Computed values

| Formula | Space group | System | Method | Remark | Formation energy [eV atom⁻¹] |
|---|---|---|---|---|---|
| intermetallic CaAuZn3 | I4mm | - | PET-OMat-S (machine-learned potential) | - | -0.40 |
| WTiSn2Se8 (tungsten titanium tin selenide) | C2/m | - | TPSS | doubtful: it includes the strain energy of another functional's geometry | -0.51 |
| In3Au2Co2Sb3 (indium gold cobalt antimonide) | P3m1 | - | optPBE-vdW | - | -0.04 |
| intermetallic Cr3Co7 | C2/m | - | r2SCAN meta-GGA | doubtful: a missing or small moment may come from starting with too little spin, or none | 0.33 |
| intermetallic MgAl2Ga | I-4m2 | - | r2SCAN meta-GGA | - | 0.00 |
| W4Te5S3 | Cm | - | rVV10 | - | -0.29 |
| MgZnO2 (magnesium zinc oxide) | Pmmn | - | r2SCAN meta-GGA | - | -2.30 |
| iron(II,III) sulfide (Fe3S4) | C2/m | - | DFT (PBEsol) | - | -0.57 |
| intermetallic MnFe4Pt3Ni4 | Pmmm | - | HSE06 hybrid DFT | doubtful: it relaxed to a cell whose proportions differ from the given one's by over 8% | -0.44 |
| cadmium metastannate (CdSnO3) | R-3 | R-3 site ordering, fraction of unlike pairs = 62% | DFT-LDA | doubtful: it includes the strain energy of another functional's geometry | -1.61 |
| Hf3Sc3Ru4Ir2 | P4/mmm | - | HSE06 hybrid DFT | - | -1.06 |
| LiAgAlGaS4 | I-4 | - | DFT (PBEsol) | - | -0.91 |